Simulation summary

Calculations on the gas-phase dissociative ionization e⁻ + MoCl4(NEt2) → MoCl3(NEt2) + Cl⁺ + 2 e⁻ with PBE0-D3(BJ)//ωB97X-D3(BJ) (remark: not checked against measurements) yield a thermochemical threshold at 0 K of 15.34 eV.
With PBE0-D3(BJ)//ωB97X-D3(BJ), we obtain for the gas-phase electron-impact dissociative ionization e + SnCl2(C2H4) → SnCl(C2H4)⁺ + Cl + 2e (remark: not checked against measurements) a thermochemical threshold at 0 K of 10.49 eV.
With r2SCAN-D4//ωB97X-D3(BJ), we obtain for the gas-phase dissociative ionization e⁻ + Me-amd → CH3NCCH3⁺ + NMe + 2 e⁻ (parent molecule: the neutral radical of the N,N'-dimethylacetamidinato ligand) (remark: not checked against measurements) a thermochemical threshold at 0 K of 9.06 eV.
Calculations on the ionizing collision of an electron with a free SF2Cl molecule producing SF2 + Cl⁺ + 2e with ωB97M-V//ωB97X-D3(BJ) (remark: not checked against measurements) yield a thermochemical threshold at 0 K of 14.05 eV.
Calculations on the gas-phase dissociative electron attachment e⁻ + SO2F2 → SO2F⁻ + F with B2GP-PLYP-D3(BJ)//ωB97X-D3(BJ) (remark: not checked against measurements) yield a thermochemical threshold at 0 K of 0.55 eV.
With CCSD(T)//ωB97X-D3(BJ), we obtain for the gas-phase dissociative ionization e⁻ + TaOBr → TaBr⁺ + O + 2 e⁻ (remark: not checked against measurements; a ground state's spin is unsure) a thermochemical threshold at 0 K of 15.38 eV.
With CCSD(T)//ωB97X-D3(BJ), we obtain for the ionizing collision of an electron with a free InCl2I molecule producing InCl2 + I⁺ + 2e (remark: not checked against measurements) a thermochemical threshold at 0 K of 12.86 eV.
Calculations on the gas-phase dissociative ionization e⁻ + Ga(SiMe3)Cl2 → Ga(SiMe3)Cl + Cl⁺ + 2 e⁻ with r2SCAN-D4//ωB97X-D3(BJ) (remark: not checked against measurements) yield a thermochemical threshold at 0 K of 17.33 eV.
With ωB97M-V//ωB97X-D3(BJ), we obtain for the gas-phase dissociative electron attachment e⁻ + BCl2(NH2) → BCl(NH2)⁻ + Cl (remark: not checked against measurements) a thermochemical threshold at 0 K of 4.51 eV.
With r2SCAN-D4//ωB97X-D3(BJ), we obtain for the neutral Cl-loss channel leading to rearranged BCl(OSiH3)⁻ in gas-phase DEA to BCl2(OSiH3) (remark: not checked against measurements) a thermochemical threshold at 0 K of 2.52 eV.
Calculations on the gas-phase dissociative electron attachment e⁻ + TaCl4(StBu) → TaCl3(StBu) + Cl⁻ with PBE0-D3(BJ)//ωB97X-D3(BJ) (remark: not checked against measurements) yield a thermochemical threshold at 0 K of -0.05 eV.
With ωB97M-V//ωB97X-D3(BJ), we obtain for the gas-phase electron-impact dissociative ionization e + SeF5 → SeF4⁺ + F + 2e (remark: not checked against measurements) a thermochemical threshold at 0 K of 13.61 eV.
Calculations on the H-loss channel forming MoF⁻ in DEA to gaseous MoHF with ωB97M-V//ωB97X-D3(BJ) (remark: not checked against measurements; a ground state's spin is unsure) yield a thermochemical threshold at 0 K of 1.72 eV.
Calculations on the gas-phase ion-pair formation e⁻ + SiF4(thf) → SiF3(thf)⁺ + F⁻ + e⁻ (thf: tetrahydrofuran) with r2SCAN-D4//ωB97X-D3(BJ) (remark: not checked against measurements) yield a thermochemical threshold at 0 K of 8.51 eV.
Calculations on the gas-phase dissociative ionization e⁻ + Ir(acac)(C2H4) → Ir(acac)⁺ + C2H4 + 2 e⁻ (acac: acetylacetonato) with B2GP-PLYP-D3(BJ)//ωB97X-D3(BJ) (remark: not checked against measurements) yield a thermochemical threshold at 0 K of 9.52 eV.
Calculations on the ionizing collision of an electron with a free IrCl3(OH) molecule producing IrCl2(OH) + Cl⁺ + 2e with ωB97M-V//ωB97X-D3(BJ) (remark: not checked against measurements; a ground state's spin is unsure) yield a thermochemical threshold at 0 K of 15.24 eV.
With ωB97M-V//ωB97X-D3(BJ), we obtain for the gas-phase DEA reaction CFBr3 + e⁻ → CFBr2 + Br⁻ (remark: not checked against measurements) a thermochemical threshold at 0 K of -0.75 eV.
With B2GP-PLYP-D3(BJ)//ωB97X-D3(BJ), we obtain for the gas-phase dissociative electron attachment e⁻ + Zr(OEt)2 → Zr(OEt)⁻ + OEt (remark: not checked against measurements; a ground state's spin is unsure; spin-contaminated; a structure keeps a stray imaginary mode) a thermochemical threshold at 0 K of 4.74 eV.
Calculations on the gas-phase dissociative ionization e⁻ + CoMe(CO)2 → Co(CO)2⁺ + CH3 + 2 e⁻ with PBE0-D3(BJ)//ωB97X-D3(BJ) (remark: not checked against measurements) yield a thermochemical threshold at 0 K of 8.78 eV.
Calculations on the gas-phase dissociative ionization e⁻ + TaF2(NH2) → TaF2 + NH2⁺ + 2 e⁻ with CCSD(T)//ωB97X-D3(BJ) (remark: not checked against measurements; a ground state's spin is unsure) yield a thermochemical threshold at 0 K of 15.65 eV.
Calculations on the Cl-loss channel forming B(CF3)Cl⁻ in DEA to gaseous B(CF3)Cl2 with r2SCAN-D4//ωB97X-D3(BJ) (remark: not checked against measurements; a ground state's spin is unsure) yield a thermochemical threshold at 0 K of 3.85 eV.
With ωB97M-V//ωB97X-D3(BJ), we obtain for the gas-phase dissociative ionization e⁻ + ZnMe(NC4H8) → Zn(NC4H8) + CH3⁺ + 2 e⁻ (ligand: pyrrolidino) (remark: not checked against measurements) a thermochemical threshold at 0 K of 13.00 eV.
Calculations on the gas-phase ion-pair formation e⁻ + dmap → (CH3)2NCH2C(O)CH3⁺ + H⁻ + e⁻ (parent molecule: 1-dimethylamino-2-propoxyl radical) with CCSD(T)//ωB97X-D3(BJ) (remark: not checked against measurements) yield a thermochemical threshold at 0 K of 7.56 eV.
With B2GP-PLYP-D3(BJ)//ωB97X-D3(BJ), we obtain for the gas-phase dissociative electron attachment e⁻ + OtBu → Me2CO + CH3⁻ (parent molecule: tert-butoxyl radical) (remark: not checked against measurements) a thermochemical threshold at 0 K of 0.03 eV.
Calculations on the gas-phase dissociative ionization e⁻ + YH(OMe)2 → YH(OMe) + OCH3⁺ (rearranged) + 2 e⁻ with r2SCAN-D4//ωB97X-D3(BJ) (remark: not checked against measurements) yield a thermochemical threshold at 0 K of 12.13 eV.
Calculations on the gas-phase dissociative ionization e⁻ + GaMe2(NC4H8) → GaMe2 + NC4H8⁺ (rearranged) + 2 e⁻ (ligand: pyrrolidino) with B2GP-PLYP-D3(BJ)//ωB97X-D3(BJ) (remark: not checked against measurements) yield a thermochemical threshold at 0 K of 8.63 eV.
Calculations on the gas-phase dissociative electron attachment e⁻ + Ge(OMe)3 → Ge(OMe)2 + OCH3⁻ with CCSD(T)//ωB97X-D3(BJ) (remark: not checked against measurements) yield a thermochemical threshold at 0 K of 0.01 eV.
Calculations on the gas-phase ion-pair formation e⁻ + SiHEt2 → SiEt2⁺ + H⁻ + e⁻ with ωB97M-V//ωB97X-D3(BJ) (remark: not checked against measurements) yield a thermochemical threshold at 0 K of 9.45 eV.
With CCSD(T)//ωB97X-D3(BJ), we obtain for the gas-phase dissociative electron attachment e⁻ + GeHBr2 → GeBr2⁻ + H (remark: not checked against measurements) a thermochemical threshold at 0 K of -0.28 eV.
Calculations on the reaction AlH(NH3)(g) + e⁻ → AlH⁻(g) + NH3(g) with PBE0-D3(BJ)//ωB97X-D3(BJ) (remark: not checked against measurements) yield a thermochemical threshold at 0 K of 0.26 eV.
Calculations on the gas-phase dissociative ionization e⁻ + SnCl2(NCMe) → SnCl(NCMe) + Cl⁺ + 2 e⁻ (NCMe: acetonitrile) with CCSD(T)//ωB97X-D3(BJ) (remark: not checked against measurements) yield a thermochemical threshold at 0 K of 16.95 eV.
Calculations on the gas-phase dissociative ionization e⁻ + ZrCp(NH2)3 → ZrCp(NH2)2 + NH2⁺ + 2 e⁻ with B2GP-PLYP-D3(BJ)//ωB97X-D3(BJ) (remark: not checked against measurements) yield a thermochemical threshold at 0 K of 15.13 eV.